Q: What does MS-PBEl give for Ta6W2SeSTe14 [Pm] (remark: doubtful: it includes the strain energy of another functional's geometry)?
A: The enthalpy of mixing ΔH_mix from the R3m end members Ta3WSeTe7 and Ta3WSTe7 is -2.817 meV/atom.